Calculated properties

iodine in copper at 550 K | r2SCAN | Gibbs energy of GB segregation: -1.29 eV | segregation energy at the most favourable site: -1.49 eV | misfit volume ΔV: 16.4 Å^3
Sb in Ni at 600 K | r2SCAN | Gibbs energy of GB segregation: -0.712 eV | segregation energy at the most favourable site: -0.977 eV | misfit volume ΔV: 8.54 Å^3